r2SCAN predicts that Ca2AlF8 (C2/m) (+3% shear strain between [100] and [010]) has a calculated VBM–CBM gap of 0.00 eV.
r2SCAN gives Mn2InSbO6 (R3, #146) (in the Mg2InSbO6 lattice) a calculated VBM–CBM gap of 0.22 eV.
HSE06 gives ordered Sc0.5In0.25Al0.25N (R-3m, #166) (biaxially strained by -1.5% in the (0001) plane) a calculated VBM–CBM gap of 2.52 eV.
PBEsol gives ScPdCuGe2 (I-4m2, #119) (biaxially strained by -1.2% in the (001) plane) a calculated VBM–CBM gap of 0.00 eV.
BEEF-vdW gives TiNbV2N4 (P3m1, #156) a calculated VBM–CBM gap of 0.00 eV.
optB88-vdW gives ScGaAl2N4 (P4mm) (at 2 GPa) a calculated VBM–CBM gap of 0.77 eV.
evGW0@r2SCAN gives NaCuC2 (P4/mmm, #123) (uniaxially strained by +1% along [100], zero transverse strain) a calculated VBM–CBM gap of 2.28 eV.
HSE06 predicts that SrPb2Bi (P4/mmm) has a calculated VBM–CBM gap of 0.00 eV.
HSE06 predicts that In2SeCl4 (I4/mmm, #139) has a calculated VBM–CBM gap of 2.58 eV.
When CuInTe2 (I-42d) is measured, the band gap is 0.95 eV (chalcopyrite, 298 K). r2SCAN gives CuInTe2 (I-42d) a calculated VBM–CBM gap of 0.43 eV.
r2SCAN gives ordered In0.8Al0.2As (I-4m2, #119) a calculated VBM–CBM gap of 0.48 eV.
In experiments on MoAs2 (C2/m), the band gap is 0 eV (a metal, no gap). r2SCAN+rVV10 predicts that MoAs2 (C2/m) has a calculated VBM–CBM gap of 0.00 eV.